[LDA] Mo₃IrCuAl₃ (P3m1, no. 156), neutral Ir-on-Cu antisite defect, supercell size: 32 atoms, reference: pure elements (remark: doubtful: it includes the strain energy of another functional's geometry): E_form = -2.23 eV
[HSE06] rutile TiO2 (P42/mnm), (001) surface, 4.4 Å film: calculated bandgap energy = 3.01 eV [measured: bulk TiO2 (rutile, P42/mnm): band gap 3.02 eV (indirect)]
[PET-MAD-S 1.6 (machine-learned potential)] ZrTi4N5 (C2/m), neutral Ti vacancy (site 1 of 2), 30-atom cell, from the pure elements: E_form = 3.09 eV
[r²SCAN+SOC] Al2CTe (R3m) (remark: doubtful: it includes the strain energy of another functional's geometry): ΔE_f = -0.05 eV atom⁻¹
[PET-OMat-S (machine-learned potential)] CoNi₂Si₆ (P3̄m1, no. 164): ΔE_f = -0.41 eV atom⁻¹
[PET-MAD-S 1.6 (machine-learned potential)] Ge₅Si (Imm2, no. 44): atomic volume = 22.4 Å³/atom
[r²SCAN] ThNi, slab model of the (100) surface, ≈14 Å thick, Th → Hf substitution at the outermost Th sites: vacuum work function = 3.24 eV
[PBE] WPb₂(0001) (P6₂22, no. 180), d_slab = 12.7 Å: surface energy σ = 0.39 J/m^2